Q: What does LDA give for C1 Ga2 Mo2 (space group P6_3/mmc, no. 194)?
A: The average DOS within approximately ±0.4 eV of the Fermi level is 0.430 states/eV per atom.

Q: What does PBEsol give for the (110) surface of Ca5Zn4Ge (space group P4/mmm) (7.6 Å film)?
A: The E_vac − E_F is 3.2 eV.

Task: estimate the HSE06 result for a Zr-on-Ti substitution (ZrTi) in Ba1 Se4 Sr1 Ti1 (space group P2_1/m, no. 11) (1 in every 4 substituted).
Answer: theoretical largest energy gap near the Fermi level 2.689 eV and theoretical electronic gap between occupied and empty levels 2.689 eV

Q: What does r²SCAN+SOC give for a (100) slab of Au1 Bi2 Sr1 (space group P4/nmm, no. 129) (7.1 Å slab)?
A: The average DOS within approximately ±0.2 eV of the Fermi level is 0.620 states/eV per atom.

Q: What does r²SCAN+SOC give for the (010) surface of Ag3SF2 (space group Immm) (7.3 Å film) (remark: doubtful: it includes the strain energy of another functional's geometry)?
A: The surface formation energy is 0.4 J m-2.

Q: What does PBEsol give for a neutral W antisite on the Al site (WAl) (next to 9 Al and 3 W) in Al5 W1 (space group P-1, no. 2) (tungsten-rich, 36 atoms/cell)?
A: The E_form is 0.6 eV.

Q: What does PBEsol give for a (010) slab of Fr1 H1 Po1 (space group Amm2, no. 38) (6.2 Å slab)?
A: The theoretical band gap is 0.0 eV.

Task: estimate the OFR2 result for Cu2 Eu1 Si2 (space group I4/mmm, no. 139) (remark: doubtful: it includes the strain energy of another functional's geometry).
Answer: heat of formation -0.5 eV/atom